Calculated properties

Bi2Fe2O7 (space group Fd-3m, No. 227); r²SCAN+U; zz component of the Bi electric-field-gradient tensor in its principal axis system: -24.9 ×10²¹ V/m²; Bi quadrupolar asymmetry parameter ηQ: 0.00; abs(CQ) for Bi: 254 MHz; max. NQR freq. (Bi): 42.4 MHz; zz component of the Fe electric-field-gradient tensor in its principal axis system: 1.51 ×10²¹ V/m²; Fe quadrupolar asymmetry parameter ηQ: 0.00
Y4Ru3 (space group I-43m, No. 217), ruthenium-99 Mössbauer spectra; r2SCAN; ruthenium isomer shift referenced to metallic ruthenium: -0.08 mm/s; quadrupole coupling eQV_zz at the Ru site: 0.69 mm/s; zz component of the Ru electric-field-gradient tensor in its principal axis system: 8.93 ×10²¹ V/m²; Ru quadrupolar asymmetry parameter ηQ: 0.00
La2Co2SnGeC (space group Cm, No. 8), tin-119 Mössbauer spectra; r2SCAN; Sn Mössbauer isomer shift with respect to CaSnO3 or SnO2: 1.87 mm/s; quadrupole splitting ΔEQ of Sn: -1.12 mm/s; zz component of the Sn electric-field-gradient tensor in its principal axis system: 11.9 ×10²¹ V/m²; Sn quadrupolar asymmetry parameter ηQ: 0.93
C13H12Cl2FeN3O3 (space group P-1, No. 2); r²SCAN+rVV10 shifted to the HSE06 gap; n (λ = 589 nm, E at 45° to a): 1.61; n(589 nm) at 30° from the b axis: 1.89; principal refractive index at 589 nm (axis inclined 24° to c): 1.94
EuPdSi3 (space group I4mm, No. 107), europium-151 Mössbauer spectra; r2SCAN; Eu isomer shift relative to EuF3: -9.2 mm/s; quadrupole coupling eQV_zz at the Eu site: 3.72 mm/s; zz component of the Eu electric-field-gradient tensor in its principal axis system: 2.96 ×10²¹ V/m²; Eu quadrupolar asymmetry parameter ηQ: 0.08
Chevrel-phase PrMo6S8; r2SCAN; density of electronic states at εF: 0.40 per eV per atom
Sc2Rh6C (space group Fm-3m, No. 225); r2SCAN; scandium 3d density of states at the Fermi energy per eV per scandium atom: 0.19; rhodium 4d density of states at the Fermi energy per eV per rhodium atom: 0.67; carbon 2p density of states at the Fermi energy per eV per carbon atom: 0.11
Y3CuAu3 (space group Imm2, No. 44); r2SCAN; resistivity × MFP, worst axis: 21.4 ×10⁻¹⁶ Ω m²